Calculated properties

Ni4Si8H (No. 99), non-spin-polarized by r²SCAN -> calculated Eg 0.00 eV
Pt5Ba (No. 191), (11-21) facet by r²SCAN -> surface energy 1.48 J m-2
BiBaCs (No. 129) by r²SCAN+rVV10 -> average volume per atom 53.8 A^3/atom
CoThSi3 (No. 107) by r²SCAN+rVV10 -> crystallographic density Dx 7.69 g/cm³, energy above the convex hull of competing phases -23 meV per atom, E_coh 5.83 eV/atom, density of states at the Fermi energy 0.31 per eV per atom
ThCr2Si2-type Ni2LaAs2 by r²SCAN -> crystallographic density Dx 7.78 g/cm³, E_coh 4.69 eV/atom, density of states at the Fermi energy 0.50 per eV per atom
GaMg2 (No. 139), (001) facet by r²SCAN -> E_vac − EF 3.53 eV
CaGa4 (C2/m), (110) surface by r²SCAN -> E_vac − EF 3.30 eV
Nb8Ba3O13 (No. 139), (001) facet by r²SCAN+rVV10 -> E_vac − EF 1.16 eV
CeBa2As2H2 (No. 166) by r²SCAN+rVV10 -> average volume per atom 26.3 A^3/atom
Rh5AuAl4 (P4/mmm) by r²SCAN -> net magnetic moment μ 0.00 μB/atom
W2SCl2 (No. 63) by r²SCAN+rVV10 -> formation energy per atom -0.77 eV/atom
Ta3N4H (No. 166), (0001) facet by r²SCAN+rVV10 -> surface energy 0.42 J m-2
Th2Ge2Sb (No. 139) by r²SCAN+rVV10 -> average volume per atom 26.8 A^3/atom
AlTlF4 (No. 123) by r²SCAN -> minimum direct band gap in r2SCAN (starting point of the model) 4.85 eV
Sr3SbBO3 (No. 194), (11-28) facet by r²SCAN+rVV10 -> valence band maximum below the vacuum level 3.30 eV
CuTmEuS3 (No. 63) by r²SCAN -> average volume per atom 20.7 A^3/atom
SnZrBr6 (No. 149) by r²SCAN+rVV10 -> average volume per atom 33.7 A^3/atom
LaCsSe2 (No. 166) by r²SCAN+rVV10 -> net magnetic moment μ 0.00 μB/atom
CoTh2N3 (Immm) by r²SCAN+rVV10 -> average volume per atom 14.0 A^3/atom
HfTm2CaS6 (No. 146) by r²SCAN (remark: 4f moments left out) -> net magnetic moment μ 0.00 μB/atom
Al3RuNi2Sm3 (No. 189), (10-10) facet, non-spin-polarized by r²SCAN -> E_vac − EF 2.83 eV
Pd3P2S8 (P-3m1) by r²SCAN+rVV10 -> crystallographic density Dx 3.57 g/cm³, energy above the convex hull of competing phases -43 meV per atom, E_coh 3.84 eV/atom
Pd2Pr2Ca (No. 12) by r²SCAN -> average volume per atom 27.2 A^3/atom
OV⁰ (Sn cap) in cubic SiC at strain ε = (+1.6, +1.2, −1.2)% by r²SCAN with broken-symmetry determinants -> ΔEST (singlet minus triplet) 0.14 eV